Computed values

| Compound | Space group | Functional | Shear modulus [GPa] | Young's modulus [GPa] |
|---|---|---|---|---|
| Ga3 Mo4 S1 Se10 | P3, No. 143 | r2SCAN+rVV10 | 19 | 49 |
| TiMoSi4 (titanium molybdenum silicide) | P4/mmm, No. 123 | r2SCAN | 136 | 326 |